First-principles data

[MS-PBEl] CuV4Te8 (F-43m, #216), (001)-oriented surface, film thickness 16.1 Å: net spin moment = 0.5 μB per atom
[PBEsol] WMnBaO6 (P312, #149), (11-20)-oriented surface, film thickness 10.2 Å: net spin moment = 0.3 μB per atom